Simulation summary

compound	space group	system	theory	remark	result
clean Si(100)-p(2×2) asymmetric-dimer surface after addition of 13.5 F/nm²	-	one impact of a neutral 50 eV Ar atom, incident at 55° from the normal, on a line that passes 1.98 Å from F 1.0 Å above the top and 0.81 Å from F 0.9 Å above the top, slab at 0 K, at the moment of the greatest force on the projectile	r2SCAN+rVV10 on r2SCAN geometries	not checked against measurements; one trajectory, not a mean	P.E. w.r.t. the resting slab and a non-interacting projectile 13.24 eV
HfO2	Pca21	C on O's site next to Ta on Hf's site, in its lowest form at each charge	HSE06	not checked against measurements	lowest principal value of the defect elastic dipole, q = -3, Fermi energy at the valence-band maximum (expansion positive) 8.0 eV; middle eigenvalue of the elastic dipole tensor, charge state -3, EF at the valence band maximum (positive for lattice expansion) 11.7 eV; most positive principal value of the elastic dipole tensor for charge state -3, Fermi level pinned at the VBM (positive for an expansive defect) 24.2 eV
bond scission of adsorbed HN(CH₃)₂ that gives N(CH₃)₂* and H* on platinum (111)	-	-	rev-vdW-DF2	not checked against measurements	surface reaction energy ΔE, each adsorbate in its own cell 0.65 eV
wurtzite ZnO	P6₃mc, hexagonal	magnesium on the zinc site complexed with lithium on the zinc site (Mg_Zn–Li_Zn), charge 0, spin 1/2, about Cs symmetry, nucleus: Li with 3 O at 1.88 to 1.89 Å, part of the defect, 2.5 Å from the atom with the most spin	HSE06	-	⁷Li isotropic hyperfine coupling constant -4.18 MHz; axial component b of the ⁷Li hyperfine tensor (A∥ = A_iso + 2b) 1.81 MHz; ⁷Li quadrupole coupling constant (QCC) -0.37 MHz; EFG asymmetry (Vxx − Vyy)/Vzz 0.01; spin-up minus spin-down electron count in the atom's Voronoi cell 0.002 electrons
single Pb atom on suspended single-layer 1T-PtS₂ with one V_S in the top face	-	-	r2SCAN+rVV10	this method missed its lab check; may not be converged	energy of the transition state for crossing the sheet, with the free atom as zero -0.80 eV; E_f of the penetration transition state (μ_Pb = bulk Pb) 2.30 eV; saddle-point energy for permeation through the sheet, relative to an adatom on the pristine sheet 0.82 eV
CoAl	Pm3̄m, cubic	interstitial helium (Heᵢ) diffusion	r2SCAN	not checked against measurements; run without spin, though r2SCAN would give the crystal moments; the barrier differs much at the rougher settings that chose the path	Em (3D diffusion, without ZPE) 0.28 eV; activation barrier for 3D migration including zero-point vibrational energy 0.27 eV
aqueous-phase scission of the scandium–oxygen bond in Sc(OH)₂(H₂O)-OSc(OH)₂(H₂O) (a molecular model for Sc₂O₃) by the HF₂⁻ ion	-	3 additional explicit water molecules, 1 M etchant, pathway in which the metal first binds the incoming group	r2SCAN-D4/SMD//B3LYP-D4	this method missed its lab check; includes the metal's uptake of water; the metal may hold too few waters; forms with a further bridge, which can be much lower, were left out	Gibbs free energy of the product complex relative to the separated reactants at 25 °C -118.5 kJ/mol
amorphous In-Ga-Zn-O (In:Ga:Zn = 10:1:1)	-	In atom (bonded to 6 O; 3.86 Å from the defect) at interstitial H (charge -1; as H on metal; nearest metals In at 1.8 Å, In at 2.8 Å, Zn at 2.9 Å, Ga at 3.2 Å and In at 3.2 Å)	r2SCAN	not checked against measurements; a learned potential made the glass; usually not the lowest form at this charge; includes a lasting rearrangement of the glass; without the cell's charged background, about 0.2 eV higher per unit of positive charge; with the core hole its sign may differ	initial-state In 1s core-level binding energy shift relative to the In average in the defect-free film 0.22 eV; change in the atom's initial-state In 1s binding energy on introducing the defect 0.24 eV
tetragonal BaTiO3	P4mm	Ir on Ba's site, with the pure elements as reservoirs	rev-vdW-DF2 with HSE06 band edges	the perfect host is probably unstable at 0 K; not checked against measurements	formation energy for EF in the middle of the band gap 8.31 eV; equilibrium charge state for a mid-gap Fermi level 1 e
amorphous In-Ga-Zn-O (In:Ga:Zn = 2:1:2)	-	Zn atom (bonded to 4 O; 3.61 Å from the defect) at interstitial H (charge -1; as H on metal; nearest metals Ga at 1.6 Å, Ga at 1.9 Å, Zn at 3.1 Å, In at 3.1 Å and Ga at 3.4 Å)	HSE06 on r2SCAN geometries	such values missed their lab check; a learned potential made the glass; usually not the lowest form at this charge; includes a lasting rearrangement of the glass	⁶⁷Zn C_Q 17.2 MHz
gas-phase protolysis Pt(MeCp)(CH3)(NH2)2 + NH3 → Pt(MeCp)(NH2)3 + CH4	-	-	ωB97M-V//ωB97X-D3(BJ)	this method missed its lab check on transition metals' reaction enthalpies; a ground state's spin is unsure	enthalpy change of the reaction at 298 K 31.9 kJ/mol; reaction Gibbs energy ΔrG at 100 °C and 1 bar 37.4 kJ/mol; reaction Gibbs energy ΔrG at 200 °C and 1 bar 38.9 kJ/mol; reaction Gibbs energy ΔrG at 300 °C and 1 bar 40.4 kJ/mol; reaction Gibbs energy ΔrG at 400 °C and 1 bar 42.0 kJ/mol
Rh	Fm3̄m, cubic	Cu randomly substituted for Rh, 5.8 defects per 100 lattice sites	r2SCAN on PBEsol geometries	-	g(EF), electronic density of states per atom at the Fermi level 1.2 states/(eV atom)
wurtzite GaN	P6₃mc, hexagonal	beryllium on the gallium site complexed with beryllium on the gallium site (Be_Ga–Be_Ga), charge -1, Cs symmetry, local vibrational mode: the 9th highest of 9, in a phonon gap	r2SCAN	-	tilt of the oscillation direction away from the c-axis for the defect's beryllium with the smaller separation from its nearest nitrogen 6 deg
alpha-quartz SiO₂	P3₂21, trigonal	oxygen interstitial complexed with zirconium on the silicon site (Oᵢ–Zr_Si), charge +1, spin 1/2, about C1 symmetry, nucleus: Si with 4 O at 1.60 to 1.64 Å, 3.52 Å from the atom with the most spin	HSE06	the isotropic part lacks core polarization	isotropic ²⁹Si hyperfine parameter A_iso -0.20 MHz; anisotropic ²⁹Si hyperfine constant b (A∥ = a + 2b) -0.31 MHz
hexagonal La₂O₃ with a bare (0001) surface	-	C atom (in C4F3; bonded to F and C, and to O of the surface; C-F 1.33 Å, C-C 1.46 Å, C-surface O 1.21 Å) of reacted hexafluorobutadiene (split into 3 × F (on La) and C4F3 (on La and O)), 0.83 nm⁻² coverage	r2SCAN on r2SCAN+rVV10 geometries	other products may be lower; a little less sure, as it converged slowly	Bader charge on C in the core-hole state, including the charge of the hole 0.50 e; change in adsorbate Bader electron population from the ground state to the core-hole state (overestimates electron transfer) 1.12
TiSi	Pnma	Co migration by the vacancy mechanism, on Ti's site, paired with a vacancy of Ti, axes b < c < a	optB86b-vdW on r2SCAN geometries	not checked against measurements; activation energies built on it missed their lab check	migration energy along [010] 3.14 eV; Em (3D), upper bound 3.60 eV; highest transition-state energy among the impurity hops, referenced to the ground-state impurity–vacancy complex 1.35 eV